Computed values

We ran MACE-MPA-0 (machine-learned potential) on SrMgInZn in R3m and found that its isotropic shear modulus μ (Hill approximation) is 16.49 GPa, its VRH-averaged elastic modulus E is 40.85 GPa, its C11 is 56.35 GPa, its C12 is 19.59 GPa, its C13 is 13.69 GPa and its C33 is 35.68 GPa. When Zr2PtS4Se2 in P3m1 is calculated with MACE-MPA-0+D3(BJ) (machine-learned potential), the isotropic shear modulus μ (Hill approximation) is 24.11 GPa, the VRH-averaged elastic modulus E is 60.29 GPa, the C11 is 137.1 GPa, the C12 is 35.67 GPa, the C13 is 14.86 GPa and the C33 is 36.38 GPa. We ran MACE-MPA-0+D3(BJ) (machine-learned potential) on ordered Zn0.5Hg1.5WO4 in P1 and found that its isotropic shear modulus μ (Hill approximation) is 18.43 GPa, its VRH-averaged elastic modulus E is 48.49 GPa, its Γ-point frequency of the computational cell's topmost phonon branch is 842.3 cm^-1, its energy relative to the composition-weighted average of Zn2WO4 and Hg2WO4 in their C2/c forms is -37.98 meV/atom, its νH is 0.316 and its longitudinal sound velocity vl (polycrystalline) is 2.828 km/s. We ran PET-OMAD-S (machine-learned potential) on ordered MgHf0.5Ti0.5Ag4 in Immm and found that its isotropic shear modulus μ (Hill approximation) is 33.63 GPa, its VRH-averaged elastic modulus E is 91.18 GPa, its Γ-point frequency of the computational cell's topmost phonon branch is 246.4 cm^-1, its energy relative to the composition-weighted average of MgTiAg4 and MgHfAg4 in their Cmmm forms is 0.601 meV/atom, its νH is 0.356 and its longitudinal sound velocity vl (polycrystalline) is 4.043 km/s. We ran MACE-MPA-0 (machine-learned potential) on ZrTiBSe in P-6m2 and found that its isotropic shear modulus μ (Hill approximation) is 86.30 GPa, its VRH-averaged elastic modulus E is 216.1 GPa, its C11 is 244.8 GPa, its C12 is 79.12 GPa, its C13 is 103.9 GPa and its C33 is 244.3 GPa. We ran r2SCAN on Y2VAsO8 in I-4m2 and found that its isotropic shear modulus μ (Hill approximation) is 56.38 GPa, its VRH-averaged elastic modulus E is 149.2 GPa, its Γ-point frequency of the computational cell's topmost phonon branch is 913.3 cm^-1, its energy relative to the composition-weighted average of YVO4 and YAsO4 in their I41/amd forms is -0.228 meV/atom, its νH is 0.323 and its longitudinal sound velocity vl (polycrystalline) is 6.918 km/s. When Sr2Ru4GaGeAs2 in Amm2 is calculated with PET-OMat-S (machine-learned potential), the isotropic shear modulus μ (Hill approximation) is 51.07 GPa, the VRH-averaged elastic modulus E is 124.1 GPa, the Γ-point frequency of the computational cell's topmost phonon branch is 271.1 cm^-1, the energy relative to the composition-weighted average of SrRu2GeAs and SrRu2GaAs in their I4mm forms is -6.110 meV/atom, the νH is 0.215 and the longitudinal sound velocity vl (polycrystalline) is 4.386 km/s. We ran r2SCAN on TiSi4C5 in Imm2 and found that its isotropic shear modulus μ (Hill approximation) is 134.4 GPa, its VRH-averaged elastic modulus E is 332.7 GPa, its νH is 0.238, its longitudinal sound velocity vl (polycrystalline) is 10.78 km/s and its polycrystalline shear wave velocity is 6.321 km/s. We ran PET-OMat-S (machine-learned potential) on GaAl6N3As4 in C2/m and found that its isotropic shear modulus μ (Hill approximation) is 42.59 GPa, its VRH-averaged elastic modulus E is 107.7 GPa, its νH is 0.264, its longitudinal sound velocity vl (polycrystalline) is 5.577 km/s, its polycrystalline shear wave velocity is 3.158 km/s and its elastic Debye temperature θD is 415.6 K. When Ti2TaCu6 in P6/mmm is calculated with PET-MAD-S 1.6 (machine-learned potential), the isotropic shear modulus μ (Hill approximation) is 46.77 GPa, the VRH-averaged elastic modulus E is 126.0 GPa, the C11 is 243.5 GPa, the C12 is 97.68 GPa, the C13 is 83.42 GPa and the C33 is 224.8 GPa. We ran PBEsol on tetragonal platinum(II) sulfide and found that its isotropic shear modulus μ (Hill approximation) is 33.84 GPa, its VRH-averaged elastic modulus E is 94.40 GPa, its C11 is 211.0 GPa, its C12 is 66.23 GPa, its C13 is 139.9 GPa and its C33 is 327.1 GPa. When MgLaAgIn in F-43m is calculated with PET-OMAD-S (machine-learned potential), the isotropic shear modulus μ (Hill approximation) is 5.37 GPa, the VRH-averaged elastic modulus E is 15.59 GPa, the C11 is 58.09 GPa, the C12 is 50.28 GPa, the C44 is 6.65 GPa and the νH is 0.451. When Sr6Pb2SO in Fm-3m is calculated with AM05, the isotropic shear modulus μ (Hill approximation) is 26.85 GPa, the VRH-averaged elastic modulus E is 64.64 GPa, the Γ-point frequency of the computational cell's topmost phonon branch is 289.8 cm^-1, the νH is 0.204, the longitudinal sound velocity vl (polycrystalline) is 3.701 km/s and the polycrystalline shear wave velocity is 2.257 km/s. We ran PET-MAD-S 1.6 (machine-learned potential) on Ti6Si2C in P4/mmm and found that its isotropic shear modulus μ (Hill approximation) is 65.66 GPa, its VRH-averaged elastic modulus E is 169.7 GPa, its C11 is 238.6 GPa, its C12 is 105.9 GPa, its C13 is 94.65 GPa and its C33 is 176.1 GPa. When Sc2TeS in P63/mmc is calculated with PET-MAD-S 1.6 (machine-learned potential), the isotropic shear modulus μ (Hill approximation) is 49.41 GPa, the VRH-averaged elastic modulus E is 123.3 GPa, the C11 is 130.6 GPa, the C12 is 45.47 GPa, the C13 is 59.01 GPa and the C33 is 149.2 GPa. When ordered LaW2Si1.5Ge0.5C in I4mm is calculated with PET-OMAD-S (machine-learned potential), the isotropic shear modulus μ (Hill approximation) is 89.14 GPa, the VRH-averaged elastic modulus E is 226.6 GPa, the Γ-point frequency of the computational cell's topmost phonon branch is 746.0 cm^-1, the energy relative to the composition-weighted average of LaW2Si2C and LaW2Ge2C in their P4/mmm forms is -2.700 meV/atom, the νH is 0.271 and the longitudinal sound velocity vl (polycrystalline) is 5.283 km/s. We ran PET-OMAD-S (machine-learned potential) on ordered Ba0.5Sr1.5Pd2Ag in C2 and found that its isotropic shear modulus μ (Hill approximation) is 22.98 GPa, its VRH-averaged elastic modulus E is 60.79 GPa, its Γ-point frequency of the computational cell's topmost phonon branch is 166.5 cm^-1, its energy relative to the composition-weighted average of Sr2Pd2Ag and Ba2Pd2Ag in their Immm forms is 4.856 meV/atom, its νH is 0.322 and its longitudinal sound velocity vl (polycrystalline) is 3.491 km/s. We ran SevenNet-l3i5 (machine-learned potential) on CuIn3Sb2S2 in P-4m2 and found that its isotropic shear modulus μ (Hill approximation) is 14.67 GPa, its VRH-averaged elastic modulus E is 40.08 GPa, its C11 is 74.73 GPa, its C12 is 37.34 GPa, its C13 is 43.34 GPa and its C33 is 54.93 GPa. We ran PBEsol on Cd6S2Te3Se in Cm and found that its isotropic shear modulus μ (Hill approximation) is 14.72 GPa, its VRH-averaged elastic modulus E is 40.01 GPa, its Γ-point frequency of the computational cell's topmost phonon branch is 263.1 cm^-1, its energy relative to the composition-weighted average of Cd3STe2 and Cd3SSe2 in their P3m1 forms is 4.814 meV/atom, its νH is 0.359 and its longitudinal sound velocity vl (polycrystalline) is 3.467 km/s. When ordered Sr0.25Ca0.75AuAs in C2/m is calculated with PBEsol, the isotropic shear modulus μ (Hill approximation) is 32.98 GPa, the VRH-averaged elastic modulus E is 85.06 GPa, the Γ-point frequency of the computational cell's topmost phonon branch is 212.8 cm^-1, the νH is 0.290, the longitudinal sound velocity vl (polycrystalline) is 3.726 km/s and the polycrystalline shear wave velocity is 2.027 km/s. We ran PET-MAD-S 1.6 (machine-learned potential) on ZrIrIn5 in P4/mmm and found that its isotropic shear modulus μ (Hill approximation) is 31.33 GPa, its VRH-averaged elastic modulus E is 83.03 GPa, its C11 is 128.8 GPa, its C12 is 47.46 GPa, its C13 is 60.75 GPa and its C33 is 116.0 GPa. When CaAl2Se4 in I-4 is calculated with SOGGA (remark: doubtful: it relaxed to a cell whose proportions differ from the given one's by over 8%), the isotropic shear modulus μ (Hill approximation) is 17.19 GPa, the VRH-averaged elastic modulus E is 43.59 GPa, the C11 is 77.81 GPa, the C12 is 16.75 GPa and the C13 is 21.23 GPa. We ran PBEsol on K4ZnNiSe4 in C2/m and found that its isotropic shear modulus μ (Hill approximation) is 13.89 GPa, its VRH-averaged elastic modulus E is 36.03 GPa, its Γ-point frequency of the computational cell's topmost phonon branch is 274.4 cm^-1, its νH is 0.296, its longitudinal sound velocity vl (polycrystalline) is 3.564 km/s and its polycrystalline shear wave velocity is 1.917 km/s. We ran rev-vdW-DF2 on CdGa2SnAs4 in I-42m and found that its isotropic shear modulus μ (Hill approximation) is 27.64 GPa, its VRH-averaged elastic modulus E is 70.65 GPa, its C11 is 77.24 GPa, its C12 is 40.66 GPa, its C13 is 40.44 GPa and its C33 is 80.33 GPa. We ran PBEsol on yttrium antimonide in P63/mmc and found that its isotropic shear modulus μ (Hill approximation) is 33.70 GPa, its VRH-averaged elastic modulus E is 86.59 GPa, its C11 is 103.4 GPa, its C12 is 54.53 GPa, its C13 is 48.26 GPa and its C33 is 95.74 GPa. When SnTaNbS4O2 in Cm is calculated with SevenNet-0 (machine-learned potential), the isotropic shear modulus μ (Hill approximation) is 19.09 GPa, the VRH-averaged elastic modulus E is 51.26 GPa, the Γ-point frequency of the computational cell's topmost phonon branch is 475.7 cm^-1, the νH is 0.343, the longitudinal sound velocity vl (polycrystalline) is 4.008 km/s and the polycrystalline shear wave velocity is 1.960 km/s. When CuAg in Pmmn is calculated with PET-OMat-S (machine-learned potential), the isotropic shear modulus μ (Hill approximation) is 25.11 GPa, the VRH-averaged elastic modulus E is 69.94 GPa, the νH is 0.393, the longitudinal sound velocity vl (polycrystalline) is 3.866 km/s, the polycrystalline shear wave velocity is 1.625 km/s and the elastic Debye temperature θD is 222.0 K. When YSc2GaN in P4/mmm is calculated with SevenNet-l3i5 (machine-learned potential), the isotropic shear modulus μ (Hill approximation) is 51.53 GPa, the VRH-averaged elastic modulus E is 131.6 GPa, the C11 is 191.0 GPa, the C12 is 61.87 GPa, the C13 is 49.46 GPa and the C33 is 183.9 GPa. We ran Stillinger-Weber (force field) on HgZn3Se2Te2 in Pm and found that its isotropic shear modulus μ (Hill approximation) is 24.93 GPa, its VRH-averaged elastic modulus E is 65.96 GPa, its νH is 0.323, its longitudinal sound velocity vl (polycrystalline) is 3.903 km/s, its polycrystalline shear wave velocity is 1.994 km/s and its elastic Debye temperature θD is 222.2 K. We ran SevenNet-l3i5 (machine-learned potential) on LaNaOTe in P4/nmm and found that its isotropic shear modulus μ (Hill approximation) is 21.90 GPa, its VRH-averaged elastic modulus E is 57.00 GPa, its C11 is 88.74 GPa, its C12 is 45.14 GPa, its C13 is 27.85 GPa and its C33 is 63.38 GPa. We ran PET-OMAD-S (machine-learned potential) on ordered Ga0.5Al0.5As0.5P0.25Sb0.25 in P2 and found that its isotropic shear modulus μ (Hill approximation) is 35.72 GPa, its VRH-averaged elastic modulus E is 90.27 GPa, its Γ-point frequency of the computational cell's topmost phonon branch is 383.3 cm^-1, its energy relative to the composition-weighted average of Ga2Al2As3Sb and Ga2Al2P3Sb in their Cmm2 forms is 2.326 meV/atom, its νH is 0.264 and its empirically predicted hardness HV is 5.394 GPa. We ran PBEsol on ordered Ga0.25Al0.75Sb in Pm and found that its isotropic shear modulus μ (Hill approximation) is 28.67 GPa, its VRH-averaged elastic modulus E is 72.94 GPa, its νH is 0.272, its empirically predicted hardness HV is 4.329 GPa and its longitudinal sound velocity vl (polycrystalline) is 4.490 km/s.